francium potassium gold antimonide FrK2Au3Sb2 (space group No. 166) by r2SCAN+rVV10 → average volume of francium atoms by Bader partitioning 42.2 Å^3, average volume of potassium atoms by Bader partitioning 21.7 Å^3, average volume of gold atoms by Bader partitioning 29.5 Å^3, average volume of antimony atoms by Bader partitioning 39.4 Å^3
La4PSeS2 (space group No. 10) by r2SCAN+rVV10 → average volume of lanthanum atoms by Bader partitioning 22.7 Å^3, average volume of phosphorus atoms by Bader partitioning 31.7 Å^3, average volume of selenium atoms by Bader partitioning 32.1 Å^3, average volume of sulfur atoms by Bader partitioning 28.8 Å^3
lanthanum zinc germanide La6ZnGe2 (space group No. 71) by r²SCAN → average volume of lanthanum atoms by Bader partitioning 30.7 Å^3, average volume of zinc atoms by Bader partitioning 35.1 Å^3, average volume of germanium atoms by Bader partitioning 30.5 Å^3
Sc2Pt3Sn (space group P-3m1) by r²SCAN → average volume of scandium atoms by Bader partitioning 9.9 Å^3, average volume of platinum atoms by Bader partitioning 23.2 Å^3, average volume of tin atoms by Bader partitioning 17.5 Å^3
magnesium tin fluoride MgSnF4 (space group No. 15) by r²SCAN → average volume of magnesium atoms by Bader partitioning 4.7 Å^3, average volume of tin atoms by Bader partitioning 18.6 Å^3, average volume of fluorine atoms by Bader partitioning 14.9 Å^3
intermetallic ScRhAl (space group No. 62) by r²SCAN → average volume of scandium atoms by Bader partitioning 11.1 Å^3, average volume of rhodium atoms by Bader partitioning 30.4 Å^3, average volume of aluminum atoms by Bader partitioning 9.3 Å^3
C16H18 (space group No. 14) by r2SCAN+rVV10 → average volume of carbon atoms by Bader partitioning 10.5 Å^3, average volume of hydrogen atoms by Bader partitioning 6.7 Å^3
Cr3Si-type Zr3Hg by r²SCAN → average volume of zirconium atoms by Bader partitioning 19.1 Å^3, average volume of mercury atoms by Bader partitioning 29.9 Å^3
Ca3PBr3 (space group I4132) by r2SCAN+rVV10 → average volume of calcium atoms by Bader partitioning 13.9 Å^3, average volume of phosphorus atoms by Bader partitioning 37.8 Å^3, average volume of bromine atoms by Bader partitioning 39.9 Å^3
intermetallic Sc2AgAu2 (space group No. 127) by r²SCAN → average volume of scandium atoms by Bader partitioning 11.1 Å^3, average volume of silver atoms by Bader partitioning 23.4 Å^3, average volume of gold atoms by Bader partitioning 26.5 Å^3
magnesium nickel platinum oxide Mg3Ni3PtO8 (space group No. 166) by r2SCAN+U → average volume of magnesium atoms by Bader partitioning 4.5 Å^3, average volume of nickel atoms by Bader partitioning 8.8 Å^3, average volume of platinum atoms by Bader partitioning 11.7 Å^3, average volume of oxygen atoms by Bader partitioning 12.3 Å^3
La2Ir4GeAs3 (space group No. 115) by r²SCAN → average volume of lanthanum atoms by Bader partitioning 20.1 Å^3, average volume of iridium atoms by Bader partitioning 20.7 Å^3, average volume of germanium atoms by Bader partitioning 14.1 Å^3, average volume of arsenic atoms by Bader partitioning 16.3 Å^3
lanthanum palladium phosphide LaPd2P2 (space group No. 139) by r²SCAN → average volume of lanthanum atoms by Bader partitioning 20.0 Å^3, average volume of palladium atoms by Bader partitioning 17.0 Å^3, average volume of phosphorus atoms by Bader partitioning 17.1 Å^3
La3AsS6 (space group No. 36) by r2SCAN+rVV10 → average volume of lanthanum atoms by Bader partitioning 21.5 Å^3, average volume of arsenic atoms by Bader partitioning 21.4 Å^3, average volume of sulfur atoms by Bader partitioning 30.8 Å^3
K2CaAs2O7 (space group No. 14) by r²SCAN → average volume of potassium atoms by Bader partitioning 19.7 Å^3, average volume of calcium atoms by Bader partitioning 12.1 Å^3, average volume of arsenic atoms by Bader partitioning 7.9 Å^3, average volume of oxygen atoms by Bader partitioning 17.4 Å^3
intermetallic Sr4NiGa3 (space group No. 25) by r²SCAN → average volume of strontium atoms by Bader partitioning 23.7 Å^3, average volume of nickel atoms by Bader partitioning 33.0 Å^3, average volume of gallium atoms by Bader partitioning 37.2 Å^3
Sr6MgTe8O22 (space group No. 1) by r²SCAN → average volume of strontium atoms by Bader partitioning 17.4 Å^3, average volume of magnesium atoms by Bader partitioning 5.6 Å^3, average volume of tellurium atoms by Bader partitioning 22.0 Å^3, average volume of oxygen atoms by Bader partitioning 16.4 Å^3
Ta(PO4)2 (space group No. 62) by r²SCAN → average volume of tantalum atoms by Bader partitioning 8.9 Å^3, average volume of phosphorus atoms by Bader partitioning 2.8 Å^3, average volume of oxygen atoms by Bader partitioning 16.0 Å^3
Na6Cu9(PO4)8 (space group No. 2) by r2SCAN+U → average volume of sodium atoms by Bader partitioning 8.2 Å^3, average volume of copper atoms by Bader partitioning 10.6 Å^3, average volume of phosphorus atoms by Bader partitioning 2.8 Å^3, average volume of oxygen atoms by Bader partitioning 14.4 Å^3
cesium tetrachlorocuprate(II) (space group No. 62) by r2SCAN+U+rVV10 → average volume of cesium atoms by Bader partitioning 37.7 Å^3, average volume of copper atoms by Bader partitioning 12.8 Å^3, average volume of chlorine atoms by Bader partitioning 33.2 Å^3
LaAu2Al (space group Pnma) by r²SCAN → average volume of lanthanum atoms by Bader partitioning 21.8 Å^3, average volume of gold atoms by Bader partitioning 27.6 Å^3, average volume of aluminum atoms by Bader partitioning 10.0 Å^3
intermetallic Ba5AgIn2 (space group No. 140) by r²SCAN → average volume of barium atoms by Bader partitioning 39.2 Å^3, average volume of silver atoms by Bader partitioning 57.7 Å^3, average volume of indium atoms by Bader partitioning 52.0 Å^3
intermetallic HfNb5Mo4 (space group No. 123) by r²SCAN → average volume of hafnium atoms by Bader partitioning 17.6 Å^3, average volume of niobium atoms by Bader partitioning 16.3 Å^3, average volume of molybdenum atoms by Bader partitioning 18.5 Å^3
intermetallic CaAg2Ga5 (space group No. 71) by r²SCAN → average volume of calcium atoms by Bader partitioning 15.0 Å^3, average volume of silver atoms by Bader partitioning 22.4 Å^3, average volume of gallium atoms by Bader partitioning 19.0 Å^3
intermetallic Ti3Cu2In2 (space group No. 65) by r²SCAN → average volume of titanium atoms by Bader partitioning 12.6 Å^3, average volume of copper atoms by Bader partitioning 16.0 Å^3, average volume of indium atoms by Bader partitioning 23.8 Å^3
Na2Au2P2S6 (space group No. 5) by r²SCAN → average volume of sodium atoms by Bader partitioning 10.7 Å^3, average volume of gold atoms by Bader partitioning 26.0 Å^3, average volume of phosphorus atoms by Bader partitioning 11.4 Å^3, average volume of sulfur atoms by Bader partitioning 29.4 Å^3
intermetallic ScTiCo4 (space group No. 216) by r²SCAN → average volume of scandium atoms by Bader partitioning 10.2 Å^3, average volume of titanium atoms by Bader partitioning 11.0 Å^3, average volume of cobalt atoms by Bader partitioning 14.3 Å^3
C18H36F6N4NiO6S4 (space group No. 2) by r2SCAN+rVV10 → average volume of nitrogen atoms by Bader partitioning 8.8 Å^3, average volume of hydrogen atoms by Bader partitioning 5.8 Å^3, average volume of nickel atoms by Bader partitioning 12.1 Å^3, average volume of carbon atoms by Bader partitioning 7.6 Å^3, average volume of oxygen atoms by Bader partitioning 17.6 Å^3, average volume of sulfur atoms by Bader partitioning 16.4 Å^3
molybdenum manganese silicide MoMnSi (space group No. 189) by r²SCAN → average volume of molybdenum atoms by Bader partitioning 15.3 Å^3, average volume of manganese atoms by Bader partitioning 10.9 Å^3, average volume of silicon atoms by Bader partitioning 14.3 Å^3
potassium sodium plutonium oxide K3NaPu2O9 (space group No. 164) by r2SCAN+U → average volume of potassium atoms by Bader partitioning 18.6 Å^3, average volume of sodium atoms by Bader partitioning 8.0 Å^3, average volume of plutonium atoms by Bader partitioning 13.1 Å^3, average volume of oxygen atoms by Bader partitioning 15.4 Å^3
Ba2YInO5 (space group Cmc21) by r²SCAN → average volume of barium atoms by Bader partitioning 23.1 Å^3, average volume of yttrium atoms by Bader partitioning 12.8 Å^3, average volume of indium atoms by Bader partitioning 13.6 Å^3, average volume of oxygen atoms by Bader partitioning 15.4 Å^3
NiWO(PO4)2 (space group Pnma) by r2SCAN+U → average volume of nickel atoms by Bader partitioning 8.9 Å^3, average volume of tungsten atoms by Bader partitioning 8.8 Å^3, average volume of phosphorus atoms by Bader partitioning 2.9 Å^3, average volume of oxygen atoms by Bader partitioning 16.1 Å^3